1. thermal ALD of Rh on Rh(211) from Rh(EtCp)(chd), then O3, then H2, doses: 10 Pa for 2 s then 100 Pa for 10 s then 100 Pa for 10 s, with 5 s purges, chd: 1,3-cyclohexadiene: a mean-field microkinetic model on RPBE//rev-vdW-DF2 (worse than guessing on published processes) (remark: this model missed its lab check; every site acts as a step edge in the model; the precursor already loosens a ligand as it lands; the model has no sink for the precursor's carbon, so any that stays limits growth; saturation is unsure, as dense layers rebuild the surface; self-limited growth; growth that counts as self-limited may still rise with the dose) net GPC (Rh, 100 °C) 2.4 atoms/nm²
2. thermal ALD of RhSi on Si-terminated MnP-type RhSi(011) (axes b < a < c) from Rh(Me-amd)(CO)2, then Si2H6, doses: 10 Pa for 2 s then 100 Pa for 10 s, with 5 s purges, Me-amd: N,N'-dimethylacetamidinate: a mean-field microkinetic model on RPBE//rev-vdW-DF2 (worse than guessing on published processes) (remark: this model missed its lab check; growth from the precursor alone may be false; the precursor already loosens a ligand as it lands; the model has no sink for the precursor's carbon, so any that stays limits growth; unlimited, CVD-like growth from an endless supply of gas, with solid C favoured) net GPC (Rh, 200 °C) 2.7 atoms/nm², net GPC (Si, 200 °C) 2.8 atoms/nm², net GPC (Si, 300 °C) 70 atoms/nm²